First-principles data

one additional Cl atom incorporated in an amorphous Ta₅₀Si₂₀N₃₀ matrix, in one cell, at the highest saddle of the easiest endless path, with nearby atoms Si 2.26, Ta 2.39, Ta 2.45, Si 2.46, Ta 2.47, Ta 2.65 Å away, without zero-point energy by RPBE on rescaled r²SCAN geometries (remark: not checked against measurements; a site's energy may be too low, if the glass itself settled; a most stable site has a host atom moved to another place, and a lower one may have been missed; a lower path may have been missed; for H in metallic glasses such barriers are mostly above the measured ones; a learned potential made the glass) → activation energy of diffusion 4.37 eV
an extra C atom in amorphous Ru72B28, in one cell, at the highest saddle of the easiest endless path, with nearby atoms Ru 1.87, Ru 1.91, Ru 1.96, Ru 2.22 Å away, without zero-point energy by RPBE on rescaled r²SCAN geometries (remark: not checked against measurements; a most stable site has a host atom moved to another place, and a lower one may have been missed; for H in metallic glasses such barriers are mostly above the measured ones; a learned potential made the glass) → activation energy of diffusion 1.38 eV
an extra C atom in amorphous Ta36Si14N50, in one cell, at the highest saddle of the easiest endless path, with nearby atoms Si 1.84, Ta 2.03, Ta 2.11, Ta 2.37 Å away, without zero-point energy by RPBE on rescaled r²SCAN geometries (remark: not checked against measurements; a most stable site has a host atom moved to another place, and a lower one may have been missed; for H in metallic glasses such barriers are mostly above the measured ones; a learned potential made the glass) → activation energy of diffusion 2.95 eV
one additional Ar atom incorporated in an amorphous Ti₃₅Al₁₅N₅₀ matrix, in one cell, at the highest saddle of the easiest endless path, with nearby atoms Ti 2.20, Al 2.32, Ti 2.33, N 2.41 Å away, without zero-point energy by PBEsol on rescaled r²SCAN geometries (remark: not checked against measurements; a most stable site has a host atom moved to another place, and a lower one may have been missed; for H in metallic glasses such barriers are mostly above the measured ones; a learned potential made the glass) → activation energy of diffusion 4.19 eV
one additional F atom incorporated in an amorphous Ta₅₀N₃₂O₁₈ matrix, mean over cells, without zero-point energy by r²SCAN (remark: not checked against measurements; a site's energy may be too low, if the glass itself settled; a cell of the glass isn't fully settled; the settled glass's own saddles weren't calculated, which makes the barrier unsure; a most stable site has a host atom moved to another place, and a lower one may have been missed; for H in metallic glasses such barriers are mostly above the measured ones; a learned potential made the glass) → activation energy of diffusion 3.14 eV
one additional F atom incorporated in an amorphous Ru₇₀Ta₃₀ matrix, in one cell, at the highest saddle of the easiest endless path, with nearby atoms Ru 2.10, Ru 2.19, Ru 2.40, Ta 2.45, Ta 2.46, Ru 2.54 Å away, without zero-point energy by r²SCAN (remark: not checked against measurements; a most stable site has a host atom moved to another place, and a lower one may have been missed; for H in metallic glasses such barriers are mostly above the measured ones; a learned potential made the glass) → activation energy of diffusion 2.16 eV
one additional B atom incorporated in an amorphous TiN matrix, in one cell, at the highest saddle of the easiest endless path, with nearby atoms N 1.43, Ti 2.33, Ti 2.36, Ti 2.38, Ti 2.38, Ti 2.76, Ti 2.84 Å away, without zero-point energy by PBEsol on rescaled r²SCAN geometries (remark: not checked against measurements; the glass itself settled at a site, which makes this unsure; a most stable site has a host atom moved to another place, and a lower one may have been missed; an unconverged hop may be higher; for H in metallic glasses such barriers are mostly above the measured ones; a learned potential made the glass) → activation energy of diffusion 1.91 eV
one additional F atom incorporated in an amorphous Ir₄₅Ta₅₅ matrix, in one cell, at the highest saddle of the easiest endless path, with nearby atoms Ta 2.06, Ta 2.07, Ta 2.10, Ta 2.43 Å away, without zero-point energy by RPBE on rescaled r²SCAN geometries (remark: not checked against measurements; a site's energy may be too low, if the glass itself settled; a most stable site has a host atom moved to another place, and a lower one may have been missed; the search's rougher settings may have chosen the wrong site or path; an unconverged hop may be higher; for H in metallic glasses such barriers are mostly above the measured ones; a learned potential made the glass) → activation energy of diffusion 1.97 eV
one additional Cl atom incorporated in an amorphous TiN matrix, in one cell, at the highest saddle of the easiest endless path, with nearby atoms Ti 2.23, Ti 2.39, Ti 2.46, Ti 2.54, N 2.55, Ti 2.66, Ti 2.76 Å away, without zero-point energy by r²SCAN (remark: not checked against measurements; the glass itself settled at a site, which makes this unsure; a site's energy may be too low, if the glass itself settled; a most stable site has a host atom moved to another place, and a lower one may have been missed; one hop may have a higher saddle; the chain of hops may not join up in DFT; for H in metallic glasses such barriers are mostly above the measured ones; a learned potential made the glass) → activation energy of diffusion 4.65 eV
one additional Cl atom incorporated in an amorphous Ti₃₇Al₂₇C₃₆ matrix, in one cell, at the highest saddle of the easiest endless path, with nearby atoms Al 2.22, Al 2.26, Ti 2.35, Al 2.54 Å away, without zero-point energy by PBEsol on rescaled r²SCAN geometries (remark: not checked against measurements; the glass itself settled at a site, which makes this unsure; a most stable site has a host atom moved to another place, and a lower one may have been missed; for H in metallic glasses such barriers are mostly above the measured ones; a learned potential made the glass) → activation energy of diffusion 2.79 eV
one additional F atom incorporated in an amorphous Ta₄N matrix, in one cell, at the highest saddle of the easiest endless path, with nearby atoms Ta 1.99, Ta 2.02, Ta 2.07 Å away, without zero-point energy by PBEsol on rescaled r²SCAN geometries (remark: not checked against measurements; a most stable site has a host atom moved to another place, and a lower one may have been missed; for H in metallic glasses such barriers are mostly above the measured ones; a learned potential made the glass) → activation energy of diffusion 2.12 eV
one additional Cl atom incorporated in an amorphous Ir₄₅Ta₅₅ matrix, in one cell, at the highest saddle of the easiest endless path, with nearby atoms Ta 2.35, Ir 2.38, Ta 2.38, Ta 2.39, Ir 2.50, Ta 2.91 Å away, without zero-point energy by r²SCAN (remark: not checked against measurements; a most stable site has a host atom moved to another place, and a lower one may have been missed; for H in metallic glasses such barriers are mostly above the measured ones; a learned potential made the glass) → activation energy of diffusion 2.05 eV
one additional F atom incorporated in an amorphous WN matrix, mean over cells, without zero-point energy by PBEsol on rescaled r²SCAN geometries (remark: not checked against measurements; a cell of the glass isn't fully settled; the settled glass's own saddles weren't calculated, which makes the barrier unsure; a most stable site has a host atom moved to another place, and a lower one may have been missed; for H in metallic glasses such barriers are mostly above the measured ones; a learned potential made the glass) → activation energy of diffusion 2.74 eV
an extra C atom in amorphous MoN, mean over cells, without zero-point energy by RPBE on rescaled r²SCAN geometries (remark: not checked against measurements; a most stable site has a host atom moved to another place, and a lower one may have been missed; the glass itself settled at a saddle, which makes this unsure; leaves out a cell with no converged saddle; for H in metallic glasses such barriers are mostly above the measured ones; a learned potential made the glass) → activation energy of diffusion 2.99 eV
one additional O atom incorporated in an amorphous Cu₅₀Ta₅₀ matrix, mean over cells, without zero-point energy by PBEsol on rescaled r²SCAN geometries (remark: not checked against measurements; the glass itself settled at a site, which makes this unsure; a most stable site has a host atom moved to another place, and a lower one may have been missed; for H in metallic glasses such barriers are mostly above the measured ones; a learned potential made the glass) → activation energy of diffusion 1.85 eV
one additional O atom incorporated in an amorphous WN matrix, in one cell, at the highest saddle of the easiest endless path, with nearby atoms W 2.02, W 2.10, W 2.16, W 2.28 Å away, without zero-point energy by PBEsol on rescaled r²SCAN geometries (remark: not checked against measurements; one hop may have a higher saddle; an unconverged hop may be higher; for H in metallic glasses such barriers are mostly above the measured ones; a learned potential made the glass) → activation energy of diffusion 2.43 eV